When Sr<sub>2</sub>IrH<sub>5</sub> (I4mm, #107) is calculated with DFT (r2SCAN), the elastic Debye temperature θ<sub>D</sub> is 321.7 K. We ran DFT (r2SCAN) on GdAgOSe (P4/nmm, #129) and found that its elastic Debye temperature θ<sub>D</sub> is 274.6 K. We ran DFT (PBEsol) on CuBiTe (C2/c) and found that its elastic Debye temperature θ<sub>D</sub> is 169.7 K. When Ag<sub>2</sub>MgI<sub>4</sub> (Cmmm, #65) is calculated with DFT (r2SCAN), the elastic Debye temperature θ<sub>D</sub> is 141.2 K. We ran GFN1-xTB (tight binding) on In5P3As2 (C2) and found that its elastic Debye temperature θ<sub>D</sub> is 226.8 K. When NbCu<sub>2</sub> (P6/mmm, #191) is calculated with BLYP, the elastic Debye temperature θ<sub>D</sub> is 395.9 K. We ran PET-MAD-S 1.6+D3(BJ) (machine-learned potential) on InSiGe<sub>2</sub>C<sub>3</sub>N (Pm, #6) and found that its elastic Debye temperature θ<sub>D</sub> is 675.6 K. When Y<sub>2</sub>ScAlO<sub>6</sub> (R-3, #148) is calculated with DFT (PBEsol), the elastic Debye temperature θ<sub>D</sub> is 585.6 K.